DFT results

TiNiIrSn in I-4m2, on the lattice of TiIrRhSn
functional: r²SCAN
maximum local spin moment: 0.612 μ_B